Simulation summary

monoclinic NiV4 (No. 12), with the lattice vectors of V4Rh by DFT-PBEsol => density of states N(E) averaged over approximately EF ± 0.2 eV 1.394 states/eV per atom